DFT results

ZnF2 [P3121, No. 152]
functional: PBEsol
static εr: 6